Calculations on a HfSrP2(11-20) slab [R3m] (11.5 Å thick film) with hybrid DFT (HSE06) (remark: doubtful: it includes the strain energy of another functional's geometry) yield a surface energy of 0.95 J/m2.
Calculations on the (001) surface of Y2FeC2 [C2/m] (5.6 Å film) with HSE12s (remark: doubtful: it includes the strain energy of another functional's geometry) yield a surface energy of 1.63 J/m2.